Calculated properties

Compound & System & Functional & Remark & Result \\
\hline
bond scission in RuH2(PF3)4* to give RuH2(PF3)3* and PF3* on Ru(0001) with a pre-existing CO adlayer of density 5.7 nm⁻² & 1.59 nm² cell & RPBE//rev-vdW-DF2 & it may split as it lands; further bonds break past the saddle; the reactant is unbound in this method, so this means little; the top lies below the separated reactants or products & activation barrier from the adsorbed reactant -0.02 eV \\
CHNH2(ads) → CNH2(ads) + H(ads) on TiSi(210) (Si termination, b < c < a setting) & - & r2SCAN+rVV10//rev-vdW-DF2 & the same calculation in rev-vdW-DF2 missed its lab check & activation barrier from the adsorbed reactant 1.03 eV \\
H-transfer step from adsorbed SiHCl to the Mo(110) surface, SiHCl* → SiCl* + H* & - & optB88-vdW//rev-vdW-DF2 & the same calculation in rev-vdW-DF2 missed its lab check & activation barrier from the adsorbed reactant 0.12 eV \\
the reaction HCOOH* → HCO* + OH* on Rh(111) precovered with 3.0 CH2CHCH2 per nm² & 1.01 nm² cell & RPBE//rev-vdW-DF2 & the reactant is unbound in this method, so this means little & activation barrier from the adsorbed reactant 0.59 eV \\
dissociation of adsorbed SiI2CH3 into SiICH3* and I* on Si-terminated Mo3Si(110) & - & rev-vdW-DF2 & this method missed its lab check & activation barrier from the adsorbed reactant 0.18 eV \\
cleavage of adsorbed CH3CH2CH2 into adsorbed CH3CH2CH and one H adatom on the Si-terminated (021) face of TiSi2 in the C49 structure (lattice constants ordered a < c < b) & - & optB88-vdW//rev-vdW-DF2 & the same calculation in rev-vdW-DF2 missed its lab check & activation barrier from the adsorbed reactant 0.95 eV \\
ring ligand detachment from adsorbed Ni(cyclo[C(CHCH3)CHCHCHCH]) to form Ni* and cyclo[C(CHCH3)CHCHCHCH]* on the mixed Al–Ni termination of NiAl(110) & - & RPBE//rev-vdW-DF2 & DFT didn't follow the whole path & activation barrier from the adsorbed reactant 1.69 eV \\
dissociation of adsorbed SiBrCH3 into SiCH3* and Br* on Si-terminated TaSi2(10-12) & - & optB88-vdW//rev-vdW-DF2 & the same calculation in rev-vdW-DF2 missed its lab check & activation barrier from the adsorbed reactant 0.19 eV \\
loss of one H atom from adsorbed SiH2CH2CHCH2 to the Co/Si-terminated CoSi(100) surface, leaving SiHCH2CHCH2* and H* & - & optB88-vdW//rev-vdW-DF2 & the same calculation in rev-vdW-DF2 missed its lab check; the top lies below the separated reactants or products & activation barrier from the adsorbed reactant 0.21 eV \\
reaction Ir(MeCp)* → Ir* + (MeCp)* on Ir(111) & - & rev-vdW-DF2 & this method missed its lab check; DFT didn't follow the whole path & activation barrier from the adsorbed reactant 1.25 eV \\
COOH(a) → CO(a) + OH(a), IrAl(110), Al/Ir termination & - & optB88-vdW//rev-vdW-DF2 & the same calculation in rev-vdW-DF2 missed its lab check & activation barrier from the adsorbed reactant 0.78 eV \\
H-transfer step from adsorbed HN(CH3)2 to the Cu(111) surface, HN(CH3)2* → CH3NHCH2* + H* & - & r2SCAN+rVV10//rev-vdW-DF2 & the same calculation in rev-vdW-DF2 missed its lab check & activation barrier from the adsorbed reactant 1.39 eV; energy of the transition state relative to the gas-phase reactant 0.32 eV \\